We ran r2SCAN+rVV10 on a neutral Ni-site vacancy in ScNi4Au (space group F-43m) (24-atom cell, chemical potentials of the pure elements) and found that its ΔE_f is 1.22 eV.
We ran DFT-HSE06 on the (11-20) surface of ZrCuSn (space group P-6m2) (8.8 Å film) (remark: doubtful: it includes the strain energy of another functional's geometry) and found that its surface energy per unit area is 1.53 J m⁻².
When Au6Ag5Ge (space group C2/m) is calculated with DFT-PBEsol, the Debye temperature Θ_D from the average sound velocity is 163.4 K.
When a neutral Ga-on-Zr antisite defect in Zr3RhGa5 (space group P31m) (27-atom host supercell) is calculated with DFT-PBEsol, the N(E) within ~0.4 eV of E_F is 0.429 states/eV per atom.
We ran PET-OMat-S (machine-learned potential) on a Ga-on-Al substitution in Fe3Ni4Al (space group C2/m) (on 1 of 4 sublattice sites) and found that its substitutional energy is 0.47 eV.
We ran DFT-HSE06 on the (110) surface plane of Sc3Si (space group Pnma) (8.2 Å slab) and found that its workfunction is 3.23 eV.
We ran DFT-PBEsol on the (010) surface plane of Ta3W2Mo2 (space group P-1) (6.0 Å slab) (remark: doubtful: a label or description may not fit the structure that was computed) and found that its surface energy per unit area is 3.69 J m⁻².
When a Cl-on-Se substitution (next to 2 Bi, 1 La and 3 Li) in Li2LaBiSe4 (space group P2/m) (on 1 of 16 sublattice sites) is calculated with PET-OMat-S (machine-learned potential), the substitutional energy is -0.74 eV.
We ran v2-sregTM on the (110) surface plane of GaGe2Sb (space group I-42d) (10.4 Å slab) and found that its N(E) within ~0.2 eV of E_F is 0.147 states/eV per atom.
We ran DFT-r2SCAN on the (11-20) surface plane of PbTe (space group P63/mmc) (13.5 Å slab) and found that its E_vac − E_VBM is 4.59 eV. Experimentally, PbTe (Fm-3m) has an ionisation energy of 5 eV (photoemission threshold).
We ran DFT-HSE06 on a (101)-oriented film of Ti3RuZn2 (roughly 9 Å in thickness, corresponding to a {310} face of the cubic parent) and found that its workfunction is 3.78 eV.
We ran DFT-r2SCAN on a neutral Pt-site vacancy (4-fold site) in Sr2Pt3AuGe4 (space group P-4m2) (30-atom host supercell) and found that its N(E) within ~0.4 eV of E_F is 0.413 states/eV per atom.